First-principles data

amorphous SiO2 with 4.1 OH per nm², reaction O-[C4H12NSi]* + Ru(EtCp)2 → O-Ru(EtCp)* + [C4H12NSi]EtCp (Ru(EtCp)2 = bis(ethylcyclopentadienyl)ruthenium) at a full inhibitor layer of bis(dimethylamino)dimethylsilane (bound by SiMe2(NMe2)2 + H* → SiC4H12N* + C2H7N; 2.1 per nm²), 1.45 nm² cell, gas at 10 Pa
functional: transition-state theory on HSE06-D3(BJ)//r2SCAN+rVV10
remark: not checked against measurements; from a constrained structure, not a true saddle; one patch of a glass that a learned potential made; the final products' energy is unknown; the slab has a lower form; with estimated vibrations
log10 of the net turnover frequency in s⁻¹ at 150 °C, neglecting competing reactions: -48.0
log10 of the net turnover frequency in s⁻¹ at 250 °C, neglecting competing reactions: -39.5
log10 of the net turnover frequency in s⁻¹ at 350 °C, neglecting competing reactions: -33.7